First-principles data

| Formula | Symmetry | Theory | min. optical phonon freq. at Γ (imag. as negative) [1/cm] |
|---|---|---|---|
| monoclinic TaNbP2 | Cm, monoclinic | PBEsol | 142.4 |
| orthorhombic MgHf2O5 | Cmcm, orthorhombic | PBEsol | 66.37 |
| monoclinic Sn3Te2 | P2_1/m, monoclinic | MACE-MPA-0 (machine-learned potential) | 13.89 |
| orthorhombic PdAuSn8 | C222, orthorhombic | PET-OMAD-S (machine-learned potential) | 37.22 |
| HfCoSi | F-43m | PBEsol | 195.3 |
| orthorhombic MgSn3O4 | Amm2, orthorhombic | MACE-MPA-0+D3(BJ) (machine-learned potential) | 54.57 |
| rhombohedral Cd5SSe4 | R3m, rhombohedral | SevenNet-l3i5 (machine-learned potential) | 24.54 |
| Fe3Ni2 | R-3m | PET-OMat-S (machine-learned potential) | 162.3 |
| hexagonal CoAg | P-6m2, hexagonal | PBEsol | 98.25 |
| tetragonal KLaTi2O6 | I-42m, tetragonal | SevenNet-0 (machine-learned potential) | -145.9 |
| tetragonal Fe4Ni | I4/mmm, tetragonal | PET-OMat-S (machine-learned potential) | 155.3 |
| InGaSSe | P63mc | MACE-MPA-0+D3(BJ) (machine-learned potential) | 26.20 |
| Cs2TiPCl | P-6m2 | SevenNet-0 (machine-learned potential) | 32.78 |
| triclinic Sb4Se3Te3 | P-1, triclinic | PET-OMAD-S (machine-learned potential) | 37.81 |
| orthorhombic VWC | Pmn2_1, orthorhombic | PET-OMAD-S (machine-learned potential) | 122.6 |
| orthorhombic InGaAlAs3 | Imm2, orthorhombic | r²SCAN+D3(BJ) | 61.27 |
| trigonal In2SeS | P-3m1, trigonal | PBE+D3(BJ) | 19.82 |
| AgCuAl3 | P3m1 | EAM (force field) | 83.82 |
| trigonal Sc2InAlN4 | P3m1, trigonal | PET-OMAD-S+D3(BJ) (machine-learned potential) | 75.95 |
| orthorhombic TiCoCu2 | Pmmm, orthorhombic | MACE-MPA-0 (machine-learned potential) | 87.21 |
| orthorhombic TiVSi4 | F222, orthorhombic | MACE-MPA-0 (machine-learned potential) | 187.8 |
| tetragonal TiVO4 | P-42_1m, tetragonal | PET-OMat-S (machine-learned potential) | -92.29 |
| trigonal TaNbC | P3m1, trigonal | PBE | 143.2 |
| hexagonal RhCu | P-6m2, hexagonal | PBE | 107.7 |
| monoclinic SnPtS3Se | Pm, monoclinic | PET-OMAD-S+D3(BJ) (machine-learned potential) | 94.85 |
| orthorhombic PtNiGe | Pmmn, orthorhombic | MACE-MPA-0 (machine-learned potential) | 58.58 |
| hexagonal MgCdZnTe3 | P6_3mc, hexagonal | PET-OMAD-S (machine-learned potential) | 18.35 |
| monoclinic Li2ZnGeO4 (lithium zinc germanate) | C2/m, monoclinic | MACE-MPA-0 (machine-learned potential) | 136.5 |
| trigonal InBP2 | P3m1, trigonal | PET-OMat-S (machine-learned potential) | 102.6 |
| Fe2CoPd | P4/mmm | PBE | 113.1 |
| tetragonal Al3PAs2 | I-4m2, tetragonal | PET-OMAD-S (machine-learned potential) | 83.19 |
| tetragonal TiBrCl | P4/nmm, tetragonal | LDA | 25.41 |